| Compound | Space group | System | Theory | Remark | Result |
|---|---|---|---|---|---|
| chlorinated α-Al₂O₃(0001) with 5.1 on-top Cl and 5.1 bridging OH per nm² | - | reaction O-H* + SiH2(NEt2)2 → O-SiH2(NEt2)* + HNEt2 (first ligand exchange), slab model with a 1.37 nm² lateral cell | r2SCAN+rVV10 | this method missed its lab check on barriers | forward barrier from an intermediate state 2.23 eV; transition state energy with respect to the isolated reactants 0.38 eV; ΔE‡_rev (referenced to an intermediate) 2.39 eV |
| RuO₂ | P4₂/mnm, No. 136 | (001) cleavage, structure type: rutile, bulk interlayer distance at the cut: 1.55 Å, termination: Ru + O on each side | r2SCAN+rVV10 on r2SCAN geometries | not checked against measurements; alternating moments, which are left out, would lower it | rigid W_sep (both faces together, unrelaxed) 5.77 J m⁻²; maximum traction under rigid separation (estimated at the r2SCAN peak-traction opening) 48.5 GPa |
| H₂ on Al/Co-terminated CoAl(110) with 14.3 preadsorbed Al atoms/nm² | - | slab area 0.91 × 10⁻¹⁴ cm² per cell | RPBE//rev-vdW-DF2 | the same calculation in rev-vdW-DF2 missed its lab check on clean surfaces; an adsorbed state may be short-lived; it may split as it lands | change in adsorption energy relative to the clean surface (positive = weaker binding) 0.00 eV |
| amorphous-phase InGaZnO₄ | - | O atom (bonded to 1 In and 1 Ga; to 2 In and 1 Ga without the defect; 1.67 Å from the defect) at interstitial H (charge +1; as a hydroxyl; nearest metals Ga at 2.5 Å, Ga at 2.5 Å, In at 2.8 Å, In at 2.8 Å and Ga at 3.2 Å) | HSE06 on r2SCAN geometries | such values missed their lab check; a learned potential made the glass; includes a lasting rearrangement of the glass; the sign means little, as η is near 1 | ¹⁷O NMR quadrupolar coupling parameter C_Q 5.54 MHz |
| (111) face of silicon with all top-layer atoms singly terminated by OH | - | etch step (*Si)3Si(OH) + H2O(g) + H2O(g) → (*Si)2Si(OH)2 + *SiH + H2O(g) (H2O breaking the Si-Si back bond, with a second H2O as the proton's relay), simulation box with 1.15 nm² in-plane area | HSE06-D3(BJ)//r2SCAN+rVV10 | not checked against measurements | co-adsorption energy of the two reactant molecules (negative if bound) -1.64 eV; energy of the separated products relative to the separated reactants -0.14 eV; ΔE_rxn (separated reactants → separated products, best site found) -0.33 eV; relative energy of the adsorbed product state (separated reactants = 0) -0.91 eV |
| H_i in a-In-Ga-Mg-O (In:Ga:Mg = 1:1:1) | - | charge -1, with H bonded to Ga at 1.63 Å, Mg at 2.09 Å, Mg at 2.12 Å, Mg at 2.20 Å, and 2.37 Å from the nearest O | DFT-r2SCAN | a learned potential made the glass; this method's wavenumbers just missed their lab check | highest H vibrational frequency in the harmonic approximation 1636 cm-1; Bader charge of H -0.59 e |
| interstitial fluorine beneath the stepped Rh(211) surface | - | areal fluorine concentration 1.4 nm⁻², lowest-energy configuration with the atom in the first 2.15 Å below the surface | r2SCAN+rVV10 on rescaled rev-vdW-DF2 geometries | the same calculation in rev-vdW-DF2 missed its lab check on pure metals; the slab may have a lower magnetic state; a host atom moved far off its site | F absorption energy relative to gas-phase HF − ½ H₂ (negative = exothermic) 3.56 eV; energy referenced to fluorine adsorbed on the surface 4.26 eV |
| amorphous phase of In-Ga-Zn-O with 2:1:2 cation stoichiometry | - | In atom (bonded to 5 O; 3.93 Å from the defect) at an O vacancy holding one H (charge -1; as H on metal; the missing O was bonded to 1 In, 1 Ga and 1 Zn; nearest metals Ga at 1.5 Å, Zn at 1.9 Å, In at 2.0 Å, Zn at 3.4 Å and Zn at 3.7 Å) | HSE06 on r2SCAN geometries | such values missed their lab check, which had only other elements; a learned potential made the glass; it may ionize in a larger cell; metals trap two of the electrons, and in HSE06 such forms are almost never as stable as charge +1 | ¹¹⁵In quadrupolar coupling constant C_Q 83 MHz |